Calculated properties

| compound | symmetry | case | method | result |
|---|---|---|---|---|
| F₂O₂Pd | P1̄, #2 | under an applied pressure of 2 GPa | rev-vdW-DF2 | calculated band gap 0.89 eV |
| CsNSi | P4/nmm, #129 | - | LDA | hole mass (harmonic mean over directions) 1.960 m_e |
| Mn4NiGa5 | P4/mmm | - | LAK | density of states within about 0.2 eV of the Fermi level 0.530 states/eV per atom; spin polarisation near the Fermi level -6.24 %; largest spin moment on one atom 3.361 μB |
| FeMnNb | Imma, #74 | - | SOGGA | density of states within about 0.2 eV of the Fermi level 1.302 states/eV per atom |